amorphous gallium zinc oxide with an atomic Ga:Zn ratio of 1:2, Zn atom (bonded to 4 O at 1.94 to 2.02 Å), quenched structure 3, no defects by r²SCAN with semicore states (remark: such values missed their lab check; a learned potential made the glass; the sign means little, as η is near 1) => ⁶⁷Zn NMR quadrupolar coupling parameter C_Q -20.3 MHz